tetragonal TaZn3Zr4 (space group No. 123) by HSE06 (remark: doubtful: it includes the strain energy of another functional's geometry) => enthalpy of formation -0.16 eV/atom
tetragonal RuTa2Ti (space group No. 139) by PET-MAD-S 1.6 (machine-learned potential) => enthalpy of formation -0.35 eV/atom
orthorhombic Pb2SSe3 (space group No. 42) by BEEF-vdW => enthalpy of formation -0.36 eV/atom
Pb6Se5 (space group C2/m) by PBEsol => enthalpy of formation -0.40 eV/atom
orthorhombic Hg3Se2Te (space group No. 25) by rVV10 (remark: doubtful: it includes the strain energy of another functional's geometry) => enthalpy of formation -0.05 eV/atom
trigonal As3In4Sb (space group No. 156) by r2SCAN => enthalpy of formation -0.32 eV/atom
Ga3B2As5 (space group I-4m2) by r2SCAN => enthalpy of formation -0.15 eV/atom
AgRhS2 (space group P-3m1) by r2SCAN => enthalpy of formation -0.41 eV/atom